Computed values

Crystal; Space group; Theory; Result
Y2ScGa2; C2/m; DFT-r2SCAN; B0 66 GPa
Sr2Au3InAl4; P-4m2; DFT-r2SCAN; "In quadrupolar coupling constant CQ (absolute value) 223 MHz; highest-frequency In NQR line 37.2 MHz"
YGaSn; I4_1md; DFT-r2SCAN; "4d-projected electron count per Y site in the occupied bands 2.1; occupied Y 4d band center relative to the Fermi level -2.20 eV; 4s-projected electron count per Ga site in the occupied bands 1.1; occupied Ga 4s band center relative to the Fermi level -7.47 eV; 4p-projected electron count per Ga site in the occupied bands 2.4; occupied Ga 4p band center relative to the Fermi level -3.54 eV"
Fe2Ni6Pt; C2/m; DFT-r2SCAN; mean atomic volume 11 Å3/atom
ZrHTeCl; R3m; r²SCAN+rVV10; "in-plane (ab) electron effective mass 1.1 m_0; me* along c 0.75 m_0"
LiGd2OsO6; P2_1/c; DFT-r2SCAN; "ΔE_hull 0.0 meV atom⁻¹; cohesive energy (E_coh) 6.16 eV/atom; D_calc 8.66 g cm⁻³; formation energy with SOC -2.680 eV/atom"
ZnMoF5; P21/c; DFT-HSE06; computed minimum direct energy gap 3.79 eV
PrGa3(BO3)4; R32; DFT-r2SCAN; mean atomic volume 10 Å3/atom
HfCu3; Pmmn; DFT-r2SCAN; "⟨V_Bader⟩(Hf) 13.2 Å³; ⟨V_Bader⟩(Cu) 14.1 Å³"
C12H10Cl2N2; P2_1/c; r²SCAN+rVV10; "3p-projected electron count per Cl site in the occupied bands 5.1; band center ε_3p − E_VBM of occupied Cl states -2.50 eV"
RbLi2Be2H7; Pnma; DFT-r2SCAN; "a-axis hole effective mass 1.4 m_0; mh* along b 2.5 m_0; hole mass parallel to the c-axis 2.9 m_0"
Rb2RhF6; P-3m1; DFT-r2SCAN; "4p-projected electron count per Rb site in the occupied bands 6.0; band center ε_4p − E_VBM of occupied Rb states -8.50 eV; 4d-projected electron count per Rh site in the occupied bands 6.6; band center ε_4d − E_VBM of occupied Rh states -3.32 eV; 2p-projected electron count per F site in the occupied bands 5.6; band center ε_2p − E_VBM of occupied F states -3.50 eV"